NaLi3Ta4O12 (R32) | SevenNet-0 (machine-learned potential) (remark: doubtful: the cell and its end members may not have kept one structure) | energy of mixing from LiTaO3 and NaTaO3 in the R-3c structure 9.253 meV/atom